| compound | system | functional | remark | ²⁵Mg Fermi contact term a_iso [MHz] | b(²⁵Mg) = (A∥ − a)/2 [MHz] |
|---|---|---|---|---|---|
| MgO | gallium substitutional on magnesium complexed with the magnesium vacancy, charge +2, spin 3/2, about C2v symmetry, nucleus: Mg with 6 O at 2.03 to 2.20 Å, 4.78 Å from the atom with the most spin, mean of 2 alike | HSE06 | the isotropic part lacks core polarization | 1.44 | -0.22 |